* Ag2LiCl2Br (P3m1): DFT-PBEsol lattice constant a 3.847 Å, lattice constant c 9.402 Å, density 5.148 g/cm³, mean distance to the nearest neighbour 2.678 Å, shortest distance from Cl to its first shell of neighbours 2.590 Å, longest distance from Cl to its first shell of neighbours 2.743 Å
* orthorhombic CrV<sub>7</sub>As<sub>2</sub>P<sub>4</sub> (Cmcm, #63): DFT-PBE lattice constant a 3.269 Å, lattice constant b 13.39 Å, lattice constant c 17.49 Å